Calculated properties

At the r2SCAN + spin-orbit coupling level, hexagonal gadox (P-3m1) shows a magnetocrystalline anisotropy energy per unit volume of 0.018 MJ/m³ and a magnetocrystalline energy of 0.0047 meV per magnetic atom. According to HSE, Zn vacancy in ZnInGeAs3 (Cm) has a (0/-) CTL above the VBM of 0.03 eV, a (0/-) CTL below the CBM of 0.28 eV, a (-/2-) CTL above the VBM of 0.12 eV and a (-/2-) CTL below the CBM of 0.19 eV. At the r2SCAN+rVV10 level, ikunolite (Bi4S3) (R-3m) shows a density of states at the Fermi level with spin-orbit coupling of 0.07 per eV per atom. According to r²SCAN, GeRhV (Pnma) has a Curie–Weiss θ of -347 K. According to r²SCAN, Sc4CoPt2 (R-3m) has a Curie–Weiss θ of -98 K. At the r²SCAN level, the LaPd3/InAlAs2(110) contact shows an interface energy E_int of -0.02 J/m^2. According to r2SCAN+rVV10, AuSnTe2Tl (P2/c) has an electric field gradient (EFG) Vzz at gold nuclei of 30.9 ×10²¹ V/m², a ηQ(Au) of 0.74, an absolute value of the nuclear quadrupole coupling constant of gold of 408 MHz and a max. NQR freq. (Au) of 222 MHz. According to r2SCAN + spin-orbit coupling, Al2Mn (P4/mmm) has a Mn orbital moment for magnetization along the c axis of 0.017 μ_B and a Mn orbital moment for magnetization along the a axis of 0.018 μ_B.